HSE gives a (010)-oriented surface of ZnCaBaAs<sub>2</sub> (Cmc2<sub>1</sub>, orthorhombic) (8.5 Å thick film) a calculated minimum vertical band gap of 0.861 eV.